Calculated properties

According to HSE06, PdAg5 in Cmmm (+2.4% biaxial strain in the (100) plane) (remark: without LO-TO splitting) has a highest zone-center phonon frequency of 156 cm-1.

According to MACE-MPA-0 (machine-learned potential), tetragonal Ta4GaSi in I422 (remark: without LO-TO splitting) has a highest zone-center phonon frequency of 316 cm-1.

At the r²SCAN level, trigonal ordered In0.5Ga0.5P0.5Sb0.5 in P3m1 ((0001) plane strained biaxially by -2%) (remark: without LO-TO splitting) shows a highest zone-center phonon frequency of 313 cm-1.

At the HSE06 level, trigonal PtPbBiO6 in P312 ((0001) plane strained biaxially by +1.2%) (remark: without LO-TO splitting) shows a highest zone-center phonon frequency of 578 cm-1.